Computed values

Compound  Symmetry  Case  Theory  WF [eV]
CuNi4Pt5  P4/mmm, no. 123  (110) face, film 7.6 angstroms in thickness  hybrid DFT (HSE06)  4.8
Mg2Pd4Sc3  P-3m1, no. 164  (10-10) face, film 7.9 angstroms in thickness  rev-vdW-DF2  3.6